Calculated properties

A Ta-for-Ti substitution (TaTi) in CuPt2Ti in I4/mmm, #139 (doped with 20% tantalum) was studied in WC, where its N(E) within ~0.4 eV of E_F equals 0.401 states/eV per atom.
A P-for-Ge substitution (PGe) in GeS2SiY4 in I-4m2, #119 (1/4 substitution) was studied in HSEsol, where its N(E) within ~0.4 eV of E_F equals 0.125 states/eV per atom.
A Ta-for-Zr substitution (TaZr) in FePd9Zr2 in P4/mmm, #123 (1/4 substitution) was studied in DFT-r2SCAN, where its N(E) within ~0.4 eV of E_F equals 0.298 states/eV per atom, its spin polarization around the Fermi energy equals -33.55 %, its total spin moment per cell equals 8.897 μB and its largest atomic spin magnetic moment equals 3.671 μB.
Within HSE06+D3(BJ), HfNbTe8Zr2 in P-1, #2 is found to have a N(E) within ~0.4 eV of E_F of 0.343 states/eV per atom.
InMg3 in P63/mmc, #194 was studied in PBEsol+SOC, where its N(E) within ~0.4 eV of E_F equals 0.424 states/eV per atom.
Within DFT (LDA), a Sr-for-Y substitution (SrY) in Cu2Ga2Y in I4/mmm, #139 (1/5 substitution) (remark: doubtful: the average over energy may be far from the value at the Fermi level itself, and can even change the other way) is found to have a N(E) within ~0.4 eV of E_F of 0.500 states/eV per atom.
Within TM, the neutral Te vacancy (Vac_Te) (next to 1 V and 2 Zr) in a sheet of Te6VZr2 (27-atom supercell) is found to have a N(E) within ~0.4 eV of E_F of 0.518 states/eV per atom, a spin polarization around the Fermi energy of 36.64 % and a largest atomic spin magnetic moment of 1.566 μB.
Within r²SCAN+rVV10, a Ga-for-Ni substitution (GaNi) in NiTi2 in Fd-3m, #227 (1/8 substitution) is found to have a N(E) within ~0.4 eV of E_F of 1.183 states/eV per atom.